Simulation summary

Calculations on hafnium silicate (HfSiO4) (Cmmm) (+1.2% biaxial strain in the (010) plane) with DFT-LDA yield an electron effective mass of 0.51 m_e.
Calculations on 21H-silicon carbide (P3m1) with r2SCAN+D3(BJ) yield an electron effective mass of 0.47 m_e. Experimentally, SiC (phase not stated) has an electron mass of 0.6 m_e (mean value).
With PBEsol+D3, we obtain for K2CdGeSe4 (I-4) (remark: doubtful: it relaxed to a cell whose proportions differ from the given one's by over 8%) an electron effective mass of 0.26 m_e.
Calculations on MgSc2GeO6 (P-6m2) with optPBE-vdW yield an electron effective mass of 0.66 m_e.
Calculations on LuNbO4 (I41/amd) with DFT (PBEsol) yield an electron effective mass of 0.99 m_e.
With r2SCAN meta-GGA, we obtain for TlRbLi2TeSe (Pm) (-1.5% biaxial strain in the (001) plane) an electron effective mass of 0.47 m_e.
With r2SCAN meta-GGA, we obtain for CsAgAu2Se2 (C2/m) (+1.6% biaxial strain in the (001) plane, other dimensions held) an electron effective mass of 0.38 m_e.
With EV93, we obtain for LiLuNiSn (F-43m) an electron effective mass of 0.70 m_e.
Calculations on CsRbCaFeH6 (P3m1) with r2SCAN meta-GGA yield an electron effective mass of 0.61 m_e.
Calculations on wurtzite lithium bromide (at 4.5 GPa) with r2SCAN meta-GGA yield an electron effective mass of 0.40 m_e.
With EV93, we obtain for Au2SiSe3 (Cmc21) an electron effective mass of 0.49 m_e.
Calculations on SrMoS4 (I41/amd) (+4.5% biaxial strain in the (001) plane) with HSE06 hybrid DFT yield an electron effective mass of 0.66 m_e.
Calculations on C10H12N2 (P21/c) (at 2 GPa) with r2SCAN+D3(BJ) yield an electron effective mass of 1.20 m_e.
With TASK, we obtain for NaBaCdBi (F-43m) an electron effective mass of 0.19 m_e.
With rSCAN, we obtain for B2 strontium sulfide (at 1.5 GPa) an electron effective mass of 0.36 m_e.
Calculations on arsenic monoselenide (AsSe) (P21/c) (at 4 GPa) with r2SCAN+D3(BJ) yield an electron effective mass of 0.49 m_e.
With rVV10, we obtain for C5H4N2O3S2 (P-1) (-3.6% biaxial strain in the (001) plane, other dimensions held) an electron effective mass of 2.26 m_e.
With TASK, we obtain for Tl2LiAlH6 (Fm-3m) an electron effective mass of 0.29 m_e.
With DFT (PBEsol), we obtain for scheelite-type lutetium orthovanadate (+1.6% uniaxial strain along [100]) an electron effective mass of 2.08 m_e.
With TASK, we obtain for BiAsSe3 (P21/m) an electron effective mass of 0.19 m_e.
With r2SCAN meta-GGA, we obtain for Mg2Al2Se5 (P-3m1) (+1.5% shear strain between [1-100] and [0001]) an electron effective mass of 0.21 m_e.
Calculations on C4H8N2O2Se (P-1) with rVV10 (remark: doubtful) yield an electron effective mass of 3.47 m_e.
Calculations on urea phase IV (CH4N2O) (at 1 GPa) with r2SCAN+D3(BJ) yield an electron effective mass of 1.72 m_e.
Calculations on Sn2GeS6 (R-3) with vdW-DF-C09 yield an electron effective mass of 0.33 m_e.
With r2SCAN meta-GGA, we obtain for magnesium metagermanate ilmenite (-0.5% uniaxial strain along [0001]) an electron effective mass of 0.36 m_e.
With HSE06 hybrid DFT, we obtain for Cd2ZnSe2Te (P3m1) an electron effective mass of 0.11 m_e.
Calculations on silver aluminium sulfide (AgAlS2) (P3m1) (+3% shear strain between [1-100] and [0001]) with r2SCAN meta-GGA yield an electron effective mass of 0.22 m_e.
With DFT (PBEsol), we obtain for GaAl5P4As2 (Cm) (-2% biaxial strain in the (001) plane) (remark: doubtful) an electron effective mass of 0.39 m_e.
With DFT-LDA, we obtain for C6Al2Cl10N2S4 (P-1) (at 2 GPa) an electron effective mass of 1.66 m_e.
With HSE06 hybrid DFT, we obtain for Sn2ZrSSe5 (P3m1) an electron effective mass of 0.44 m_e.
With TASK, we obtain for LiSr2AuO4 (P4/mmm) (-2% biaxial strain in the (001) plane) an electron effective mass of 1.51 m_e.
Calculations on CsHS (P21/m) (on the lattice of CsHSe) with HSE06 hybrid DFT yield an electron effective mass of 0.40 m_e.